First-principles data

[PET-OMAD-S (machine-learned potential)] HgCa2NP [P4/mmm]: ΔHf = -0.63 eV per atom
[OFR2] AgPt3Mo4 [Cmm2] (remark: doubtful: it includes the strain energy of another functional's geometry): ΔHf = -0.11 eV per atom
[r²SCAN] Y2Se3 [C2/c]: ΔHf = -2.19 eV per atom
[HSE] Hf2CaBaO6 [Imm2] (remark: doubtful: it includes the strain energy of another functional's geometry): ΔHf = -3.51 eV per atom
[HSE] Li2BaMg2Si2 [R-3m]: ΔHf = -0.36 eV per atom
[mBEEF] Ir4YSc [F-43m]: ΔHf = -0.85 eV per atom
[PET-MAD-S 1.6 (machine-learned potential)] Na2GaF5 [P4/mmm]: ΔHf = -2.88 eV per atom
[r2SCAN+SOC] In2ScKI5Cl [P1] (remark: doubtful: it includes the strain energy of another functional's geometry): ΔHf = -1.33 eV per atom
[BLYP] FeScO3 [Amm2] (remark: not the ground state; doubtful: it includes the strain energy of another functional's geometry): ΔHf = -2.57 eV per atom
[vdW-DF2] Tl4CdSb4Se [R3m]: ΔHf = 0.04 eV per atom
[PET-OMAD-S (machine-learned potential)] AgNaTe [P4/nmm]: ΔHf = -0.51 eV per atom
[LDA] GaV4GeC2 [P-6m2]: ΔHf = -0.59 eV per atom
[LDA] AlIn3P3Sb [R3m] (remark: doubtful: it includes the strain energy of another functional's geometry): ΔHf = -0.21 eV per atom
[vdW-DF2] NbVO5 [Pnma] (remark: doubtful: it includes the strain energy of another functional's geometry): ΔHf = -2.88 eV per atom
[r²SCAN] FeReB2 [Amm2]: ΔHf = -0.21 eV per atom
[r²SCAN] CuHfGe [P4/nmm]: ΔHf = -0.54 eV per atom
[PET-OMat-S (machine-learned potential)] PbCdSnS3 [P3m1]: ΔHf = -0.48 eV per atom
[RPA@r2SCAN] B2CO [I-42d]: ΔHf = -1.02 eV per atom
[LDA] Al3Ru4Ge [Im-3m]: ΔHf = -0.58 eV per atom
[GGA-PBEsol] Ru2YbSi2 [I4/mmm]: ΔHf = -0.83 eV per atom
[PET-OMAD-S (machine-learned potential)] V2ZrHfGe2 [I4mm]: ΔHf = -0.70 eV per atom
[r2SCAN+rVV10] Cu2AlSi2 [P-3m1]: ΔHf = 0.14 eV per atom
[MACE-MPA-0 (machine-learned potential)] MoCuAl [P4/nmm]: ΔHf = -0.18 eV per atom
[GGA-PBEsol] AlGa3BSb5 [Imm2]: ΔHf = 0.08 eV per atom